DFT results

- AgAl3AsPS2 (Pmc21, no. 26): r²SCAN net magnetization 0.00 μ_B/atom
- Y3NbO7 (R-3m): r²SCAN net magnetization 0.00 μ_B/atom
- MgZnPN3 (Cc, no. 9): HSE net magnetization 0.00 μ_B/atom
- SrRuSi (P4/nmm, no. 129): GGA-PBEsol net magnetization 0.00 μ_B/atom
- Sr6Mg2As2Te5 (R-3m, no. 166): r2SCAN+rVV10 net magnetization 0.00 μ_B/atom
- Ca7Zn4Ge6 (Cmmm, no. 65): r²SCAN net magnetization 0.00 μ_B/atom
- ordered K0.5Na0.5P (P212121, no. 19): r²SCAN net magnetization 0.00 μ_B/atom
- TaNb11Si11B (Amm2): GGA-PBEsol net magnetization 0.00 μ_B/atom
- Zn3AlAsSe3 (C2221, no. 20): r²SCAN net magnetization 0.00 μ_B/atom
- Mg2Zr3N5 (Immm): GGA-PBEsol net magnetization 0.00 μ_B/atom
- Ta2CSeS (P3m1, no. 156): r2SCAN+rVV10 net magnetization 0.00 μ_B/atom
- anti-Ruddlesden–Popper Ca4As2O (I4/mmm): r2SCAN+rVV10 net magnetization 0.00 μ_B/atom